Simulation summary

strontium zinc silicide (SrZnSi) (space group P6₃/mmc) | r²SCAN+SOC | mean density of states in a window of roughly ±0.2 eV centred on EF 0.179 states/eV per atom
SrMg₄Sc intermetallic (space group F4̄3m), +2.4% axial strain in the [110] direction | AM05 | mean density of states in a window of roughly ±0.2 eV centred on EF 0.899 states/eV per atom | total energy per atom referenced to zero strain 2.519 meV/atom | tension-positive uniaxial stress 1.221 GPa
TaV5W2 (space group I4/mmm) | rMS-RPBEl | mean density of states in a window of roughly ±0.2 eV centred on EF 1.374 states/eV per atom
Mn₂B₂Si (space group Cmmm) | SCAN+rVV10 (remark: doubtful: the cell isn't fully relaxed) | mean density of states in a window of roughly ±0.2 eV centred on EF 0.289 states/eV per atom
indium gallium telluride (InGaTe₂) (space group P4/mmm), pressurized to 3 GPa | LDA | mean density of states in a window of roughly ±0.2 eV centred on EF 0.445 states/eV per atom
Ti₃W₅ intermetallic (space group C2) | rSCAN | mean density of states in a window of roughly ±0.2 eV centred on EF 0.928 states/eV per atom
Ba₂N₂Br (space group C2/c), -2.4% axial strain in the [100] direction | HISS | mean density of states in a window of roughly ±0.2 eV centred on EF 0.151 states/eV per atom | total energy per atom referenced to zero strain 2.283 meV/atom | tension-positive uniaxial stress -1.239 GPa
scandium silicide (Sc₂Si₃) (space group Fdd2) | LDA (VWN) | mean density of states in a window of roughly ±0.2 eV centred on EF 0.384 states/eV per atom
Ti₄AuZn intermetallic (space group P4/mmm), keeping the Ti₄NiZn lattice | LDA | mean density of states in a window of roughly ±0.2 eV centred on EF 0.682 states/eV per atom
Pt₅Cu₄ intermetallic (space group I4/mmm) | SG4 | mean density of states in a window of roughly ±0.2 eV centred on EF 0.948 states/eV per atom
Pt3In2Cu (space group P-3m1) | OFR2 | mean density of states in a window of roughly ±0.2 eV centred on EF 0.404 states/eV per atom
Ti₂CuPd₅ intermetallic (space group I4/mmm), -3.6% (001) biaxial strain | HSEsol | mean density of states in a window of roughly ±0.2 eV centred on EF 0.272 states/eV per atom | spin polarization around the Fermi energy 78.86 % | largest atomic spin magnetic moment 0.568 μ_B | total energy per atom referenced to zero strain 32.43 meV/atom | mean in-plane stress σ∥ (positive = tensile) -11.20 GPa
In₄BSb₅ (space group Imm2), +1% (001) biaxial strain | r²SCAN+D4+SOC | mean density of states in a window of roughly ±0.2 eV centred on EF 0.040 states/eV per atom | total energy per atom referenced to zero strain 1.390 meV/atom | mean in-plane stress σ∥ (positive = tensile) 0.720 GPa
MoWV4 (space group F-43m) | TPSS | mean density of states in a window of roughly ±0.2 eV centred on EF 0.582 states/eV per atom
Hf2CS (space group R3m) | WC (remark: doubtful: the average over energy may be far from the value at the Fermi level itself, and can even change the other way) | mean density of states in a window of roughly ±0.2 eV centred on EF 0.110 states/eV per atom
ruthenium oxide (RuO₂) (space group P4₂/mnm), +1.5% (110) biaxial strain | MS1 | mean density of states in a window of roughly ±0.2 eV centred on EF 0.429 states/eV per atom | total energy per atom referenced to zero strain 8.978 meV/atom | mean in-plane stress σ∥ (positive = tensile) 9.483 GPa
VTaCB (space group P6̄m2), keeping the VTaCN lattice | LDA | mean density of states in a window of roughly ±0.2 eV centred on EF 0.323 states/eV per atom | mean Fermi speed 4.577 10⁵ m/s
calcium aluminum germanide (CaAl₂Ge₂) (space group P3̄m1), keeping the YAl₂Ge₂ lattice | mTASK | mean density of states in a window of roughly ±0.2 eV centred on EF 0.054 states/eV per atom
BaPt4Ga (space group F-43m) | LDA (VWN) | mean density of states in a window of roughly ±0.2 eV centred on EF 0.297 states/eV per atom
Sn4CdTe5 (space group I4/m) | PBEsol | mean density of states in a window of roughly ±0.2 eV centred on EF 0.129 states/eV per atom | G_VRH 24.41 GPa | modulus of elasticity (Hill average) 62.69 GPa | Poisson's ratio (Voigt–Reuss–Hill average) 0.284 | longitudinal sound velocity vl (polycrystalline) 3.466 km/s | polycrystalline transverse sound velocity 1.903 km/s
Co2AgAl (space group P3m1), +1% uniaxial strain along [1-100] | r²SCAN+rVV10 | mean density of states in a window of roughly ±0.2 eV centred on EF 0.435 states/eV per atom | mean Fermi speed 4.267 10⁵ m/s | spin polarization around the Fermi energy -35.61 % | largest atomic spin magnetic moment 2.088 μ_B
zinc zirconium nitride (ZnZr₃N₄) (space group I4/mmm) | PBEsol+SOC | mean density of states in a window of roughly ±0.2 eV centred on EF 0.238 states/eV per atom
Cu5Si (space group R32) | r²SCAN+SOC | mean density of states in a window of roughly ±0.2 eV centred on EF 0.274 states/eV per atom
HfTiCN (space group P6̄m2) | revTPSS | mean density of states in a window of roughly ±0.2 eV centred on EF 0.332 states/eV per atom
hafnium scandium nitride (Hf₂ScN) (space group P6₃/mmc), [112̄0] axis strained by +2.4%, remaining dimensions unchanged | LDA | mean density of states in a window of roughly ±0.2 eV centred on EF 1.036 states/eV per atom
MnTeF (space group P3m1), keeping the MnSeF lattice | HSE06 | mean density of states in a window of roughly ±0.2 eV centred on EF 0.166 states/eV per atom | spin polarization around the Fermi energy 7.31 % | largest atomic spin magnetic moment 4.255 μ_B
face-centered cubic Ir | HSE06 | mean density of states in a window of roughly ±0.2 eV centred on EF 0.715 states/eV per atom | mean Fermi speed 9.590 10⁵ m/s
CaLa₂GeN (space group P4/mmm), keeping the CaLa₂SnN lattice | revTPSS | mean density of states in a window of roughly ±0.2 eV centred on EF 0.474 states/eV per atom
Y₂PdAg intermetallic (space group P4/mmm), +1% (110) biaxial strain | PBEsol | mean density of states in a window of roughly ±0.2 eV centred on EF 0.778 states/eV per atom | total energy per atom referenced to zero strain 1.615 meV/atom | mean in-plane stress σ∥ (positive = tensile) 1.207 GPa
Hf2Co (space group I4/mcm) | HSE06 | mean density of states in a window of roughly ±0.2 eV centred on EF 0.710 states/eV per atom | G_VRH 29.31 GPa | modulus of elasticity (Hill average) 82.19 GPa | elastic tensor component C11 191.5 GPa | elastic tensor component C12 183.0 GPa | elastic tensor component C13 64.42 GPa
TiMoNiAl intermetallic (space group F4̄3m) | PBEsol | mean density of states in a window of roughly ±0.2 eV centred on EF 1.190 states/eV per atom | mean Fermi speed 2.222 10⁵ m/s | G_VRH 60.97 GPa | modulus of elasticity (Hill average) 163.9 GPa | elastic tensor component C11 249.7 GPa | elastic tensor component C12 137.5 GPa
yttrium nickel silicide (YNiSi₂) (space group R3̄m) | LDA | mean density of states in a window of roughly ±0.2 eV centred on EF 0.321 states/eV per atom | mean Fermi speed 6.147 10⁵ m/s